Computed values

| Compound | Symmetry | System | Method | Near-Fermi-level density of states (DOS, window half-width ≈ 0.2 eV) [states/eV per atom] |
|---|---|---|---|---|
| monoclinic PtAu5 | C2/m, No. 12 | (100) surface, film thickness 7.1 Å | DFT (PBE) | 0.443 |